Simulation summary

According to LAK on r2SCAN geometries, an O atom (bonded to 1 In and 3 Zn; 2.66 Å from the defect) at an O vacancy holding two H (charge +2; as one H on metal and a hydroxyl; the missing O was bonded to 2 In and 2 Zn; nearest metals Zn at 1.9 Å, In at 2.4 Å, Zn at 2.7 Å, In at 2.7 Å and Zn at 3.1 Å) in amorphous In-Zn mixed oxide with a molar In-to-Zn ratio of 1:2 (remark: such values missed their lab check; a learned potential made the glass; the sign means little, as η is near 1) has a quadrupole coupling C_Q of ¹⁷O of 2.44 MHz.
According to HSE06 ΔSCF on r2SCAN+rVV10 geometries, an O atom (bonded to H and C; donating an H bond to O) of intact adsorbed HCOOH on monoclinic HfO₂(001) after fluorination, with 7.6 F atoms/nm² in bridge sites (coverage 0.95 per nm²) (remark: not checked against measurements; one of several forms of this termination; the surface is metastable, as it has a lower form) has a core-level O 1s binding-energy shift (relative to O bonded to H and C in gaseous HCOOH) of -1.40 eV.
At the r2SCAN level, He migration by the interstitial mechanism in TiAl3 (space group I4/mmm) (at the highest saddle for diffusion within the (001) plane, He next to 3 Al) shows a Bader charge of He of -0.25 e and a Bader volume of He of 4.9 Å³.
At the HSE06 on r2SCAN geometries level, an O atom (bonded to 2 Ga and 1 Zn; to 2 In and 1 Ga without the defect; 1.74 Å from the defect) at an O vacancy holding one H (charge +1; as H on metal; the missing O was bonded to 2 Ga and 1 Zn; nearest metals Ga at 1.7 Å, Ga at 1.7 Å, Zn at 2.6 Å, Ga at 3.5 Å and Zn at 3.5 Å) in amorphous indium gallium zinc oxide with an atomic ratio of In:Ga:Zn = 2:3:1 (remark: such values missed their lab check; a learned potential made the glass; includes a lasting rearrangement of the glass) shows a quadrupole coupling C_Q of ¹⁷O of 4.94 MHz.
At the TASK level, Al on Si's site near the interface of pseudomorphic Si0.75Ge0.25 on Si(001) (2.0 Å into the Si from interface 1, at a site bonded to 4 Si) (remark: one site in one model; shallow levels aren't counted) shows a stable charge across the gap of Si0.75Ge0.25 of -1 e.
At the ωB97M-V/SMD//B3LYP-D4 level, the second intermediate in the aqueous cleavage of the Sc-N bond of ScCl2(H2O)-NHSc(OH)2(H2O) (a cluster model of ScN) by H2O2 (keeping its O-O bond) (3 further explicit waters, etchant at 1 mol/L, a path on which the metal first binds the new group; at this point: with the bond whole and a new group other than water on the metal) shows a Sc-N Wiberg bond order (bond to the leaving group) of 0.49, an intrinsic atomic orbital charge on the central Sc of 1.18 e and an intrinsic atomic orbital charge on the leaving N of -0.98 e.
According to ωB97M-V/SMD//B3LYP-D4, HF cleavage of the Si-O bond of Si(CH₂CH₂CF₃)(CH₃)₂-OSiH₃, a cluster model of a silylated oxide or low-k film, in water (3 further explicit waters, etchant at 1 mol/L, associative path) (remark: this method missed its lab check) has a Gibbs energy of the reactant complex relative to the separated reactants (25 °C) of 29.8 kJ/mol, a Gibbs energy of the intermediate relative to the separated reactants (adduct, 25 °C) of 106.1 kJ/mol and a Gibbs energy of the product complex relative to the separated reactants (25 °C) of 20.8 kJ/mol.
According to rev-vdW-DF2, an adlayer of NiCp on Al-terminated Ni2Al3(10-11) (1.93 nm² cell) has a work function (0.5 per nm²) of 3.70 eV, a mean Bader charge per adsorbate (0.5 per nm²) of -1.77 e, a work function (1.0 per nm²) of 3.60 eV, a mean Bader charge per adsorbate (1.0 per nm²) of -1.78 e, a work function (1.6 per nm²) of 3.53 eV and a mean Bader charge per adsorbate (1.6 per nm²) of -1.78 e.